Computed values

a free-standing (101) film of 8 cation layers cut from polar orthorhombic (Pca21) HfO2, polar axis c, at -3% biaxial strain, with 1 × (OH⁻ added on the positive face and H⁺ added on the negative face) per 34 Å² cell by LDA on r2SCAN+rVV10 geometries (remark: not checked against measurements; sensitive to the arrangement of H) → vacuum level difference between the polar faces (positive minus negative) 0.03 eV
a free-standing (101) film of 8 cation layers cut from polar orthorhombic (Pca21) ZrO2, polar axis c, bare by LDA on r2SCAN+rVV10 geometries (remark: not checked against measurements; it may have no barrier to the lower form; only metastable) → vacuum level difference between the polar faces (positive minus negative) -1.53 eV
a free-standing (011) film of 8 cation layers cut from polar orthorhombic (Pca21) Hf0.5Zr0.5O2, polar axis c, Hf and Zr in alternate planes, with 1 × (O replaced by N on the positive face and H⁺ added on the negative face) per 37 Å² cell by LDA on r2SCAN+rVV10 geometries (remark: not checked against measurements; sensitive to the arrangement of H) → vacuum level difference between the polar faces (positive minus negative) 0.26 eV
free-standing wurtzite (P6_3mc) AlN(0001) slab with 6 cation layers, (2×2) surface cell of 33 Å², F⁻ added to the positive face and H⁺ to the negative face, 3 of each by r2SCAN on r2SCAN+rVV10 geometries (remark: not checked against measurements; sensitive to the arrangement of H) → vacuum level difference between the polar faces (positive minus negative) 5.39 eV